Q: What does r2SCAN+rVV10 give for Ca2GaBiP in P21/m, monoclinic?
A: The reflectance (450 nm) is 35 %, the reflectance (550 nm) is 36 %, the reflectance (633 nm) is 37 % and the reflectance (650 nm) is 38 %.

Task: estimate the DFT (r2SCAN) result for La2Rh3PdSi4 in P-4m2, tetragonal.
Answer: mean Bader charge (La) 1.58 e, mean Bader charge (Rh) -1.18 e, mean Bader charge (Pd) -0.76 e and mean Bader charge (Si) 0.28 e

Task: estimate the r2SCAN+rVV10 result for Sr2InGaSe5 in Cmc21, orthorhombic.
Answer: quadrupole coupling size (Ga) 13.8 MHz and highest NQR line (Ga) 7.52 MHz

Q: What does DFT (r2SCAN) give for V5Mo4Mn in P4/mmm, tetragonal?
A: The net magnetic moment is 0.04 μB per atom.

Task: estimate the r2SCAN+rVV10 result for C36H30Cl6Te3 in R-3, rhombohedral.
Answer: electrons per atom (filled shells, Cl 3p) 5.5 and band centre from the valence band top (filled shells, Cl 3p) -1.64 eV

Task: estimate the DFT (r2SCAN) result for Ho3Ir in Pnma.
Answer: plasma frequency 1.90 eV, rms Fermi velocity 2.03 ×10⁵ m/s, resistivity times mean free path 30.9 ×10⁻¹⁶ Ω m², lowest plasma frequency 1.83 eV, highest plasma frequency 2.02 eV and resistivity times mean free path along best axis 29.8 ×10⁻¹⁶ Ω m²

Task: estimate the DFT (r2SCAN) result for HgSbF6 in P42/mcm, tetragonal.
Answer: distance to the next valence band of its spin 0.00 eV

Q: What does DFT (r2SCAN) give for CaHfTaIr2 in I-4m2, tetragonal?
A: The theoretical band gap is 0.00 eV.